Calculated properties

pyrite-type platinic oxide, +2.4% biaxial strain in the (111) plane / MACE-MPA-0 (machine-learned potential) / E(ε) − E(0): 13.60 meV atom⁻¹ / average in-plane normal stress (+ tensile, − compressive): 8.437 GPa